DFT results

Compound & Space group & Case & Theory & Remark & E_f [eV] \\
\hline
trigonal ZrCrGe & P31m & V_Zr^0 defect, 27-atom cell, μi = μi(pure element) & PBEsol & - & 4.3 \\
tetragonal YSc2In3N6 & P4/mmm & V_Y^0 defect, 48-atom cell, μi = μi(pure element) & LDA & doubtful: it includes the strain energy of another functional's geometry & 9.7 \\
Y6ScGaN8 & R-3m & neutral Y vacancy (site 2 of 3), 48-atom cell, from the pure elements & optPBE-vdW & doubtful: it includes the strain energy of another functional's geometry & 8.8 \\
trigonal Ba2Rh & P-3m1 & H_i^0 defect, Ba-rich limit, 27-atom supercell & PBEsol & - & -1.0 \\
perovskite LiNiH3 & - & B_i^0 defect, 40-atom cell, μi = μi(pure element) & LDA & doubtful: it includes the strain energy of another functional's geometry & 2.6 \\
tetragonal Zr4Ru & I4/m & V_Zr^0 defect, Ru-rich limit, 25-atom supercell & PBEsol & - & 2.3 \\
ZnFePO5 & P-1 & neutral Fe interstitial, 32-atom cell, from the pure elements & vdW-DF-cx & doubtful: it includes the strain energy of another functional's geometry & -0.2 \\
tetragonal CrIr2Rh & I-4m2 & V_Rh^0 defect, 32-atom cell, μi = μi(pure element) & MACE-MPA-0 (machine-learned potential) & - & 2.4 \\